Calculated properties

DFT (r2SCAN) gives the (110) surface of Ca2LaGeN (space group P4/mbm) a surface energy σ of 1.08 J/m².
DFT (r2SCAN) predicts that the AlMg2B4O (01-18) surface (space group P-3m1) has a surface energy σ of 1.86 J/m².
DFT (r2SCAN) gives a (100)-oriented surface of iron aluminum nitride FeAlN2 (space group P-4m2) a surface energy σ of 2.10 J/m².
DFT (r2SCAN) predicts that the (112) surface of K2LiAgTeSe (space group P4/nmm) has a surface energy σ of 0.32 J/m².
DFT (r2SCAN) predicts that the (111) surface of Mg9Ag6Sb8 (space group F-43m) has a surface energy σ of 0.36 J/m².
DFT (r2SCAN) predicts that a (10-11)-oriented surface of copper indium gallium silicide Cu37In3Ga6Si6 (space group R3m) has a surface energy σ of 1.30 J/m².
DFT (r2SCAN) predicts that the (110) surface of Sr3NdO4 (space group Pm-3m) has a surface energy σ of 0.85 J/m².
DFT (r2SCAN) predicts that the (12-1) surface of K3Pb5ThF17 (space group Pm) has a surface energy σ of 0.37 J/m².
DFT (PBEsol) predicts that the (001) surface of Mg2Nb2Ag5In (space group P4mm) (another cut) has a surface energy σ of 1.15 J/m².
DFT (r2SCAN) predicts that the Sb4Si3O12 (001) surface (space group C2) (remark: may be polar) has a surface energy σ of 1.46 J/m².
DFT (r2SCAN) gives the Be2Ge3O8 (041) surface (space group Pmn2_1) a surface energy σ of 1.33 J/m².
DFT (r2SCAN) predicts that the ordered NaGa0.5Al0.5Sn2 (010) surface (space group P2_1) (remark: may be polar) has a surface energy σ of 0.64 J/m².
r2SCAN+rVV10 gives the Sb4As3Se (10-2) surface (space group Pm) a surface energy σ of 0.38 J/m².
DFT (PBEsol) predicts that a (10-11)-oriented surface of niobium nitride NbN (space group R-3m) has a surface energy σ of 2.37 J/m².
r2SCAN+rVV10 predicts that the Hg2PoSe (001) surface (space group I-42d) has a surface energy σ of 0.19 J/m².
DFT (r2SCAN) gives a (211)-oriented surface of cesium oxide Cs8O (space group I4/m) (remark: perhaps lowered by a distortion) a surface energy σ of 0.03 J/m².
DFT (r2SCAN) gives a (110)-oriented surface of PtBe2 intermetallic (space group I4/mmm) a surface energy σ of 1.42 J/m².
r2SCAN+rVV10 predicts that a (20-3)-oriented surface of lead sulfide Pb2S3 (space group C2/m) has a surface energy σ of 0.32 J/m².
r2SCAN+rVV10 gives the Ga2In2ZnAs4Te (3-10) surface (space group P1) a surface energy σ of 0.69 J/m².
DFT (r2SCAN) predicts that the Ge2Sb2S7 (001) surface (space group Fdd2) has a surface energy σ of 0.23 J/m².
DFT (r2SCAN) predicts that the ordered CsW3Br1.5Cl5.5 (0001) surface (space group R3) has a surface energy σ of 0.07 J/m².
DFT (r2SCAN) gives a (02-21)-oriented surface of CaGdCoNi3 intermetallic (space group R3m) a surface energy σ of 1.36 J/m².
r2SCAN+rVV10 predicts that a (20-21)-oriented surface of Re2Os intermetallic (space group P6_3/mmc) has a surface energy σ of 3.64 J/m².
DFT (r2SCAN) gives the (11-1) surface of Na3BSe3 (space group C2/c) a surface energy σ of 0.23 J/m².